Calculated properties

Calculations on a freestanding sheet of Sb2SeTe2 (two layers, turned 180°, Te over Se) with LDA yield a computed min. direct gap of 0.411 eV.
Calculations on a freestanding sheet of SeTeW (two layers, turned 180°, Te over W) with LDA (VWN) yield a computed min. direct gap of 0.949 eV.
Calculations on a freestanding sheet of ordered GaSe0.5S0.5 with LDA yield a computed min. direct gap of 2.145 eV.
Calculations on a freestanding sheet of zirconium disulfide (two layers, turned 180°, S over S) with HSEsol yield a computed min. direct gap of 2.463 eV.
Calculations on a sheet of InGaSSe (two layers, turned 180°, Se over In) with HSE06+D3(BJ) yield a computed min. direct gap of 2.181 eV.
With LDA, we obtain for a freestanding sheet of indium monotelluride (two layers, parallel, Te over Te) a computed min. direct gap of 1.275 eV.
Calculations on a freestanding sheet of molybdenum disulfide (two layers, turned 180°, S over a hollow) with HSE03 yield a computed min. direct gap of 2.186 eV.
Calculations on a freestanding sheet of GaSbSe2Te with PBE+D3(BJ) (remark: doubtful: the gap is so narrow that the bands may be crossed or inverted) yield a computed min. direct gap of 0.916 eV.
Calculations on a freestanding sheet of ordered In0.5Ga0.5S (two layers, turned 180°, S over In) with HSE06@PBE yield a computed min. direct gap of 2.242 eV.
With MS2, we obtain for a freestanding sheet of tin disulfide (two layers, turned 180°, S over S) a computed min. direct gap of 2.111 eV.
With LDA (VWN), we obtain for a sheet of GeC (two layers, turned 180°, C over a hollow) a computed min. direct gap of 1.109 eV.
With revPBE+D3(BJ), we obtain for a freestanding sheet of antimony selenide (two layers, parallel, Se over Sb) a computed min. direct gap of 0.431 eV.
Calculations on a freestanding sheet of gallium telluride (two layers, turned 180°, Te over Ga) with HSE06@PBE yield a computed min. direct gap of 1.947 eV.
Calculations on a freestanding sheet of Bi2STe2 with rVV10 yield a computed min. direct gap of 1.192 eV.
With r2SCAN+D4, we obtain for a freestanding sheet of BiSSbTe2 (two layers, turned 180°, Te over Te) a computed min. direct gap of 1.029 eV.
With rSCAN, we obtain for a freestanding sheet of PtSSe (two layers, turned 180°, Se over Se) a computed min. direct gap of 1.303 eV.
Calculations on a freestanding sheet of tungsten disulfide with HSE06 yield a computed min. direct gap of 2.393 eV.
With PBE+rVV10L, we obtain for a freestanding sheet of platinum diselenide (two layers, parallel, Se over Pt) a computed min. direct gap of 1.082 eV.
With LDA, we obtain for a sheet of ZrAsBr (two layers, parallel, As over As) a computed min. direct gap of 1.036 eV.
Calculations on a freestanding sheet of BiGeSbTe4 (two layers, turned 180°, Te over Ge) with HSE06 (remark: doubtful: the gap is so narrow that the bands may be crossed or inverted) yield a computed min. direct gap of 0.168 eV.
Calculations on a freestanding sheet of Ge2S5Sb2 (two layers, parallel, S over a deeper S) with r2SCAN+rVV10 yield a computed min. direct gap of 0.635 eV.
With PBE+D3(BJ), we obtain for a freestanding sheet of cadmium indium aluminum sulfide (CdInAlS4) (two layers, parallel, S over a deeper S) a computed min. direct gap of 0.862 eV.
With LDA, we obtain for a freestanding sheet of SSeSn a computed min. direct gap of 1.241 eV.
Calculations on a freestanding sheet of molybdenum ditelluride with HSE06@PBE yield a computed min. direct gap of 1.514 eV.